First-principles data

GeBiSbTe4, isolated sheet
functional: HSE06
remark: doubtful
VBM depth below vacuum: 5.45 eV

ordered WS1.5Te0.5, isolated sheet
functional: LDA
remark: doubtful
VBM depth below vacuum: 6.07 eV

CoCrS2Br2, isolated sheet, -1% uniaxial strain along a shortest lattice vector
functional: HSE06
VBM depth below vacuum: 6.64 eV

CdSn5O6, isolated sheet, -0.8% biaxial strain in its plane
functional: r2SCAN+rVV10
remark: doubtful
VBM depth below vacuum: 5.03 eV

Tl2O, isolated sheet
functional: r²SCAN
VBM depth below vacuum: 5.01 eV

ZnCl2, isolated sheet, +1.5% biaxial strain in its plane
functional: LDA
VBM depth below vacuum: 7.94 eV

ordered SnS0.5Se1.5, isolated sheet
functional: vdW-DF-cx
remark: doubtful
VBM depth below vacuum: 6.32 eV

Sn3S4Se2, isolated sheet, +1.5% biaxial strain in its plane
functional: PBEsol+D3
VBM depth below vacuum: 6.27 eV

In3GaTe4, sheet, +0.75% uniaxial strain along a shortest lattice vector
functional: rSCAN
remark: doubtful
VBM depth below vacuum: 5.67 eV

ordered TiSe0.75Te1.25, isolated sheet, on the lattice of Zr4Se3Te5
functional: r2SCAN+rVV10
remark: doubtful
VBM depth below vacuum: 5.10 eV

CrOCl, isolated sheet, +1% uniaxial strain in its plane, at right angles to a shortest lattice vector
functional: PBEsol+U
VBM depth below vacuum: 6.93 eV

ScSbSe3, sheet
functional: LDA
remark: doubtful
VBM depth below vacuum: 6.46 eV

ordered GaSe0.5S0.5, isolated sheet
functional: r²SCAN
remark: doubtful
VBM depth below vacuum: 6.14 eV

GeSb2Se4, isolated sheet
functional: r2SCAN+rVV10
remark: doubtful
VBM depth below vacuum: 4.94 eV

BiSb3SeTe5, sheet, +1% uniaxial strain in its plane, at right angles to a shortest lattice vector
functional: LDA
remark: doubtful
VBM depth below vacuum: 5.33 eV

ordered InTe0.5Se0.5, isolated sheet
functional: PBEsol
remark: doubtful
VBM depth below vacuum: 5.61 eV